Computed values

## bare Ge(100), with buckled dimers (p(2×2)), Ti atom (in C6H18N3Ti; bonded to 3 N, and to Ge of the surface) of the adsorbed product of the step Ti(NMe2)4 → Ti(NMe2)3* + NMe2*, coverage 0.78 per nm²
PBEsol ΔSCF on r2SCAN+rVV10 geometries results
remark: not checked against measurements; the product may have lower forms; less sure, as electrons probably drifted into a level that the hole pulls down; less sure for a transition metal in a compound
core-level Ti 2p3/2 binding-energy shift (relative to Ti bonded to 4 N in gaseous Ti(NMe2)4): -0.17 eV

## P63mc 4H-SiC with 6.25% Mn occupancy of the Si sublattice (3.0×10²¹ cm⁻³), periodic array of neutral dopants, site beside 4 C (quasi-cubic), at the undoped r2SCAN lattice, site symmetry 3m, no spin-orbit coupling
DFT-r2SCAN results
remark: not checked against measurements; another form is close in energy, and other methods may prefer it
computed mean E − E_VBM of the lowest majority-spin Mn d level in the gap: 1.32 eV
computed bottom of the lowest majority-spin Mn d level in the gap (above the valence band edge): 0.55 eV
computed upper edge of the lowest majority-spin Mn d gap state, relative to the VBM: 2.14 eV
occupation of the lowest majority-spin Mn d level in the band gap: 54 %
share on Mn of the lowest majority-spin Mn d level in the gap: 54 %